Calculated properties

- IrFe$_{3}$(0001) surface (R$\bar{3}$m), 4.3 Å film: DFT-PBEsol average DOS within approximately ±0.2 eV of the Fermi level 1.138 states/eV per atom, spin polarisation near the Fermi level -16.59 %, highest spin magnetic moment among all atomic sites 2.937 Bohr magnetons
- Ni2ZrGe2 (P4/nmm), (100) surface, 3.8 Å film: DFT-PBEsol average DOS within approximately ±0.2 eV of the Fermi level 0.912 states/eV per atom
- Mo$_{6}$Ta$_{5}$Zr(001) surface (Immm), 6.8 Å film: DFT-PBEsol average DOS within approximately ±0.2 eV of the Fermi level 1.078 states/eV per atom
- TiHfN$_{2}$(11$\bar{2}$0) surface (R$\bar{3}$m), 7.7 Å film: optB88-vdW average DOS within approximately ±0.2 eV of the Fermi level 0.599 states/eV per atom
- Al$_{2}$Ga$_{2}$Rh$_{3}$(0001) surface (R$\bar{3}$m), 6.7 Å film: DFT-r2SCAN average DOS within approximately ±0.2 eV of the Fermi level 0.484 states/eV per atom
- AlHf$_{8}$(110) surface (I4/mmm), 13.2 Å film: DFT-PBEsol average DOS within approximately ±0.2 eV of the Fermi level 1.581 states/eV per atom
- Bi$_{2}$SbTe (R$\bar{3}$m): MGGAC average DOS within approximately ±0.2 eV of the Fermi level 0.627 states/eV per atom, mean Fermi speed 9.469 10⁵ m/s
- CoFe$_{7}$(11$\bar{2}$0) surface (P$\bar{6}$m2), 3.6 Å film: DFT (LDA) (remark: doubtful: the cells may differ in a second way, such as a distortion that only some of them made, so their differences needn't come from the stated change) average DOS within approximately ±0.2 eV of the Fermi level 1.164 states/eV per atom, spin polarisation near the Fermi level -55.17 %, highest spin magnetic moment among all atomic sites 2.789 Bohr magnetons
- Ga$_{2}$AgPtSr(100) surface (P4/nmm), 8.8 Å film: DFT-r2SCAN (remark: doubtful) average DOS within approximately ±0.2 eV of the Fermi level 0.520 states/eV per atom
- PdZnIn4 (P4/mmm): DFT-HSE06 average DOS within approximately ±0.2 eV of the Fermi level 0.310 states/eV per atom
- InPd$_{4}$Pt$_{2}$ (C2/m): DFT-PBEsol average DOS within approximately ±0.2 eV of the Fermi level 0.961 states/eV per atom, G$_{Hill}$ 62.95 GPa, VRH Young's modulus 171.5 GPa, polycrystalline Poisson's ratio ν (Hill average) 0.362, polycrystalline P-wave velocity 4.489 km s⁻¹, transverse sound velocity v$_{t}$ of the polycrystalline aggregate 2.085 km s⁻¹
- Ba3MnSb2O6 (P-3m1), (10-10) surface, 5.0 Å film: DFT-HSE06 average DOS within approximately ±0.2 eV of the Fermi level 0.244 states/eV per atom, spin polarisation near the Fermi level 99.96 %, highest spin magnetic moment among all atomic sites 3.361 Bohr magnetons
- SrRh2Ga2 (I4/mmm): DFT (LDA) average DOS within approximately ±0.2 eV of the Fermi level 0.325 states/eV per atom
- δ-Al$_{3}$Pd$_{2}$(10$\bar{1}$0) surface (P$\bar{3}$m1), 10.9 Å film: r²SCAN+rVV10 average DOS within approximately ±0.2 eV of the Fermi level 0.348 states/eV per atom
- Cu3SbTe4 (I-42m): SOGGA average DOS within approximately ±0.2 eV of the Fermi level 0.357 states/eV per atom
- ScRhCuSi2 (I-4m2): HISS average DOS within approximately ±0.2 eV of the Fermi level 0.470 states/eV per atom
- NiPd$_{2}$(001) surface (I4/mmm), 5.4 Å film: DFT-PBEsol average DOS within approximately ±0.2 eV of the Fermi level 1.472 states/eV per atom, spin polarisation near the Fermi level -66.64 %, highest spin magnetic moment among all atomic sites 0.920 Bohr magnetons
- Pt5Ni4, (001) film, about 8 Å thick ({210} on the underlying cubic axes), with Ir for the outermost Ni: MVS average DOS within approximately ±0.2 eV of the Fermi level 1.000 states/eV per atom, spin polarisation near the Fermi level -30.54 %, highest spin magnetic moment among all atomic sites 0.847 Bohr magnetons
- SnAg$_{4}$Sb(110) surface (P4/mmm), 10.5 Å film: vdW-DF3-opt1 average DOS within approximately ±0.2 eV of the Fermi level 0.302 states/eV per atom
- PtYP (P$\bar{6}$m2): v2-sregTM average DOS within approximately ±0.2 eV of the Fermi level 0.381 states/eV per atom, mean Fermi speed 5.416 10⁵ m/s
- SnGaCu(11$\bar{2}$0) surface (R$\bar{3}$m), 10.7 Å film: DFT-r2SCAN (remark: doubtful) average DOS within approximately ±0.2 eV of the Fermi level 0.329 states/eV per atom
- IrHf$_{2}$Si$_{2}$(100) surface (Immm), 7.5 Å film: TM average DOS within approximately ±0.2 eV of the Fermi level 0.698 states/eV per atom
- Pd$_{4}$Sc$_{3}$Mg$_{2}$, thin (0001)-oriented layer, about 9 Å thick (on the ordered crystal's own axes), with Y for the outermost Sc: SOGGA average DOS within approximately ±0.2 eV of the Fermi level 0.707 states/eV per atom
- AlGeTe$_{3}$ (Cmc2$_{1}$), 2D slab, 1 layer: DFT-HSE06 average DOS within approximately ±0.2 eV of the Fermi level 0.318 states/eV per atom